Calculated properties

Within optB88-vdW, Ti3VC2Si2 in Pm (remark: doubtful: the average over energy may be far from the value at the Fermi level itself, and can even change the other way) is found to have an average DOS within approximately ±0.2 eV of the Fermi level of 0.597 states/eV per atom.

Within LDA, ZrWMo in I4mm is found to have an average DOS within approximately ±0.2 eV of the Fermi level of 0.694 states/eV per atom and an average Fermi velocity of 5.023 10⁵ m/s.

AgPt5 in C2/m was studied in HSE06, where its average DOS within approximately ±0.2 eV of the Fermi level equals 0.794 states/eV per atom.

Within r²SCAN, Cu2Si in P4/nmm is found to have an average DOS within approximately ±0.2 eV of the Fermi level of 0.311 states/eV per atom, a direction-averaged Drude plasma frequency of 8.682 eV, an unscreened plasma energy in the basal plane of 9.227 eV, a ħω_p,c of 7.471 eV, an orientation-averaged ρλ product of 6.940 10⁻¹⁶ Ω m² and a basal-plane ρλ of 6.231 10⁻¹⁶ Ω m².